Simulation summary

| compound | space group | system | functional | result | experiment |
|---|---|---|---|---|---|
| tetragonal Hf<sub>3</sub>GeO<sub>8</sub> | I-42m | - | r2SCAN | theoretical density 9.50 g/cm^3; formation energy with respect to competing phases 18 meV atom⁻¹; E<sub>coh</sub> per atom 7.10 eV/atom | - |
| trigonal AgBiS<sub>2</sub> | P-3m1 | non-spin-polarized | r2SCAN+rVV10 | theoretical density 6.58 g/cm^3; E<sub>coh</sub> per atom 3.25 eV/atom; electronic DOS g(E<sub>F</sub>) 0.163 per eV per atom | AgBiS2 (matildite, P-3m1): density 6.9 g/cm³ |
| tetragonal LaCuAs<sub>2</sub> | P4/nmm | - | r2SCAN+rVV10 | theoretical density 7.09 g/cm^3; formation energy with respect to competing phases -16 meV atom⁻¹; E<sub>coh</sub> per atom 4.63 eV/atom; electronic DOS g(E<sub>F</sub>) 0.22 per eV per atom | - |
| tetragonal Zr<sub>3</sub>Ge | I-4 | - | r2SCAN | theoretical density 6.79 g/cm^3; formation energy with respect to competing phases 25 meV atom⁻¹; E<sub>coh</sub> per atom 5.82 eV/atom; electronic DOS g(E<sub>F</sub>) 1.07 per eV per atom | - |
| orthorhombic Pa<sub>2</sub>ZrN<sub>3</sub> | Immm | - | r2SCAN | theoretical density 11.04 g/cm^3; formation energy with respect to competing phases 374 meV atom⁻¹; E<sub>coh</sub> per atom 6.93 eV/atom; electronic DOS g(E<sub>F</sub>) 0.84 per eV per atom | - |
| Mg8Cd8Zn15PtTe32 | P-4 | - | HSEsol | theoretical density 5.40 g/cm^3; formation energy with respect to competing phases 46 meV atom⁻¹ | - |
| Hf2N9NaSc6 | #160 | - | r2SCAN | theoretical density 6.05 g/cm^3; formation energy with respect to competing phases 14 meV atom⁻¹; E<sub>coh</sub> per atom 6.51 eV/atom | - |
| trigonal InZr<sub>6</sub>Sn<sub>16</sub>RuO<sub>48</sub> | P-31m | - | r2SCAN | theoretical density 6.52 g/cm^3; formation energy with respect to competing phases 112 meV atom⁻¹; E<sub>coh</sub> per atom 5.40 eV/atom | - |
| rhombohedral SiB<sub>6</sub> | R-3m | - | r2SCAN | theoretical density 2.38 g/cm^3; formation energy with respect to competing phases 72 meV atom⁻¹; E<sub>coh</sub> per atom 5.93 eV/atom; electronic DOS g(E<sub>F</sub>) 0.22 per eV per atom | SiB6 (Pnnm): density 2.43 g/cm³ (theoretical density) |
| rhombohedral AgVF<sub>6</sub> | R-3 | - | r2SCAN | theoretical density 4.61 g/cm^3; formation energy with respect to competing phases 22 meV atom⁻¹; E<sub>coh</sub> per atom 4.12 eV/atom | - |
| orthorhombic Li<sub>2</sub>CuAl | Pmmm | - | PBEsol | theoretical density 3.19 g/cm^3; formation energy with respect to competing phases 52 meV atom⁻¹; electronic DOS g(E<sub>F</sub>) 0.35 per eV per atom | - |
| tetragonal ScPd<sub>6</sub>Sn | P4/mmm | - | r2SCAN | theoretical density 10.48 g/cm^3; formation energy with respect to competing phases 1 meV atom⁻¹; E<sub>coh</sub> per atom 4.66 eV/atom; electronic DOS g(E<sub>F</sub>) 0.30 per eV per atom | - |
| monoclinic Ge<sub>7</sub>N<sub>8</sub> | Cm | - | r2SCAN+rVV10 | theoretical density 5.12 g/cm^3; E<sub>coh</sub> per atom 4.47 eV/atom | - |
| Ta14W13MoO76Te | R3 | - | r2SCAN+rVV10 | theoretical density 6.44 g/cm^3; formation energy with respect to competing phases 78 meV atom⁻¹; E<sub>coh</sub> per atom 6.86 eV/atom | - |
| rhombohedral PbLu<sub>3</sub>Bi<sub>8</sub>Sc<sub>4</sub>Te<sub>24</sub> | R3m | - | r2SCAN+rVV10 | theoretical density 7.04 g/cm^3; E<sub>coh</sub> per atom 3.62 eV/atom; electronic DOS g(E<sub>F</sub>) 0.243 per eV per atom | - |
| Y4O3I4 | Pmm2 | - | rev-vdW-DF2 | theoretical density 5.44 g/cm^3; formation energy with respect to competing phases -6 meV atom⁻¹ | - |
| tetragonal Rh<sub>6</sub>InAl<sub>4</sub>Sn | P4/mmm | - | r2SCAN | theoretical density 9.25 g/cm^3; formation energy with respect to competing phases 46 meV atom⁻¹; E<sub>coh</sub> per atom 5.29 eV/atom; electronic DOS g(E<sub>F</sub>) 0.25 per eV per atom | - |
| monoclinic K<sub>2</sub>WO<sub>4</sub> | C2/m | - | r2SCAN | theoretical density 4.24 g/cm^3; formation energy with respect to competing phases -105 meV atom⁻¹; E<sub>coh</sub> per atom 5.38 eV/atom | density 4.208 g/cm³ (monoclinic) |
| monoclinic Li<sub>4</sub>TlBiO<sub>6</sub> | C2 | - | r2SCAN | theoretical density 6.94 g/cm^3; formation energy with respect to competing phases 10 meV atom⁻¹; E<sub>coh</sub> per atom 3.84 eV/atom | - |
| orthorhombic Al<sub>2</sub>O<sub>3</sub> | Pna2<sub>1</sub> | - | r2SCAN | theoretical density 3.77 g/cm^3; E<sub>coh</sub> per atom 6.42 eV/atom | density 3.72 g/cm³ (κ); Al2O3 (phase not stated): cohesive energy 6.3663 eV per atom (enthalpy of atomisation at 298.15 K) |
| CoAl3O6 | R3 | no spin | r2SCAN | theoretical density 4.61 g/cm^3; E<sub>coh</sub> per atom 6.05 eV/atom | - |
| Cs2La6Ge5Se7 | P1 | - | r2SCAN | theoretical density 5.06 g/cm^3; formation energy with respect to competing phases 125 meV atom⁻¹; E<sub>coh</sub> per atom 4.63 eV/atom | - |
| trigonal BaSrCa<sub>3</sub>V<sub>3</sub>O<sub>13</sub> | P-3 | - | r2SCAN+U | theoretical density 3.80 g/cm^3; formation energy with respect to competing phases 42 meV atom⁻¹ | - |
| tetragonal YPaAs<sub>3</sub> | P4/nmm | - | r2SCAN | theoretical density 7.89 g/cm^3; formation energy with respect to competing phases 52 meV atom⁻¹; E<sub>coh</sub> per atom 5.13 eV/atom; electronic DOS g(E<sub>F</sub>) 0.56 per eV per atom | - |
| monoclinic Ag<sub>2</sub>ZnSnS<sub>4</sub> | Pm | - | r2SCAN+rVV10 | theoretical density 5.35 g/cm^3; formation energy with respect to competing phases 76 meV atom⁻¹; E<sub>coh</sub> per atom 3.39 eV/atom | Ag2ZnSnS4 (pirquitasite, I-4): density 4.822 g/cm³ (calculated from X-ray cell, X-ray diffraction) |
| orthorhombic AgNb<sub>3</sub>Se<sub>6</sub> | Cmc2<sub>1</sub> | - | r2SCAN | theoretical density 6.01 g/cm^3; formation energy with respect to competing phases 19 meV atom⁻¹; E<sub>coh</sub> per atom 4.62 eV/atom; electronic DOS g(E<sub>F</sub>) 0.42 per eV per atom | - |
| hexagonal Y<sub>7</sub>Pt<sub>3</sub> | P6<sub>3</sub>mc | - | r2SCAN | theoretical density 7.44 g/cm^3; formation energy with respect to competing phases 15 meV atom⁻¹; E<sub>coh</sub> per atom 5.47 eV/atom; electronic DOS g(E<sub>F</sub>) 1.13 per eV per atom | - |
| Sc2TeS2 | Fdd2 | - | r2SCAN | theoretical density 3.88 g/cm^3; formation energy with respect to competing phases 55 meV atom⁻¹; E<sub>coh</sub> per atom 5.14 eV/atom | - |
| Mg2CoAl3O8 | R-3m | - | r2SCAN+rVV10 | theoretical density 4.01 g/cm^3; formation energy with respect to competing phases -1 meV atom⁻¹; E<sub>coh</sub> per atom 5.99 eV/atom | - |
| tetragonal Ta<sub>3</sub>Au<sub>4</sub> | I4/mmm | - | PBEsol | theoretical density 18.36 g/cm^3; formation energy with respect to competing phases 20 meV atom⁻¹; electronic DOS g(E<sub>F</sub>) 0.45 per eV per atom | - |
| tetragonal Pd<sub>3</sub>AuS<sub>4</sub> | P4<sub>2</sub>/m | - | r2SCAN | theoretical density 7.46 g/cm^3; formation energy with respect to competing phases 28 meV atom⁻¹; E<sub>coh</sub> per atom 3.80 eV/atom; electronic DOS g(E<sub>F</sub>) 0.33 per eV per atom | - |
| ReTe3 | Im-3 | - | r2SCAN+rVV10 | theoretical density 8.83 g/cm^3; formation energy with respect to competing phases 233 meV atom⁻¹; E<sub>coh</sub> per atom 3.80 eV/atom; electronic DOS g(E<sub>F</sub>) 0.71 per eV per atom | - |